Simulation summary

## cubic Mg4SeO3 (Pm-3m)
HSE06 results
D_calc: 3.732 g/cc
average nearest-neighbor distance: 2.319 Å
unit-cell parameter a: 4.638 Å
average distance between O and its 6 nearest neighbours: 2.319 Å
average distance between Se and its 6 nearest neighbours: 2.319 Å

## Cd4ZnHgS4Se2 (Cm)
PBEsol results
D_calc: 5.546 g/cc
average nearest-neighbor distance: 2.463 Å
unit-cell parameter a: 7.167 Å
b lattice parameter: 12.37 Å
c: 6.769 Å
lattice angle β of the conventional cell: 90.10 °

## hexagonal CaSb (P6_3/mmc)
r2SCAN results
D_calc: 4.125 g/cc
average nearest-neighbor distance: 3.190 Å
unit-cell parameter a: 4.889 Å
c: 6.295 Å
mean shortest distance from Sb to any other atom: 3.148 Å

## monoclinic CdMg5Te6 (Cm)
r2SCAN results
D_calc: 4.070 g/cc
average nearest-neighbor distance: 2.799 Å
unit-cell parameter a: 23.79 Å
b lattice parameter: 4.585 Å
c: 7.478 Å
lattice angle β of the conventional cell: 90.01 °

## monoclinic Pd3RhNi (Cm)
r2SCAN results
D_calc: 11.35 g/cc
average nearest-neighbor distance: 2.672 Å
unit-cell parameter a: 8.564 Å
b lattice parameter: 3.818 Å
c: 6.066 Å
lattice angle β of the conventional cell: 134.8 °

## GaIn2N3 (Cc)
r2SCAN results
D_calc: 6.697 g/cc
average nearest-neighbor distance: 2.024 Å
unit-cell parameter a: 5.912 Å
b lattice parameter: 10.29 Å
c: 5.889 Å
lattice angle β of the conventional cell: 109.0 °

## orthorhombic TiCo3Ni5 (Imm2)
PBEsol results
D_calc: 8.891 g/cc
average nearest-neighbor distance: 2.436 Å
unit-cell parameter a: 3.520 Å
b lattice parameter: 7.398 Å
c: 7.433 Å
average distance between Ni and its 12 nearest neighbours: 2.474 Å

## monoclinic Co4Pt5Cu (Cm)
PBEsol results
D_calc: 16.16 g/cc
average nearest-neighbor distance: 2.511 Å
unit-cell parameter a: 16.18 Å
b lattice parameter: 2.676 Å
c: 6.220 Å
lattice angle β of the conventional cell: 103.3 °

## Ti2Ag2Cu2AlGa (P-4m2)
r2SCAN results
D_calc: 7.426 g/cc
average nearest-neighbor distance: 2.687 Å
average distance between Al and its 8 nearest neighbours: 2.685 Å
average distance between Ga and its 8 nearest neighbours: 2.698 Å

## monoclinic ordered Ta0.5Nb2.5S4 (Pm)
r2SCAN results
D_calc: 5.515 g/cc
average nearest-neighbor distance: 2.476 Å
unit-cell parameter a: 9.613 Å
b lattice parameter: 3.384 Å
c: 9.632 Å
lattice angle β of the conventional cell: 119.9 °

## tetragonal Sn2Si5C (I-4)
r2SCAN results
D_calc: 4.077 g/cc
average nearest-neighbor distance: 2.159 Å
unit-cell parameter a: 5.483 Å
c: 10.56 Å
average distance between Sn and its 4 nearest neighbours: 2.596 Å

## orthorhombic Cd3Pb2Sn3S8 (Pmm2)
r2SCAN results
D_calc: 5.988 g/cc
average nearest-neighbor distance: 2.772 Å
unit-cell parameter a: 4.045 Å
b lattice parameter: 11.50 Å
c: 8.134 Å
average distance between Pb and its 6 nearest neighbours: 2.903 Å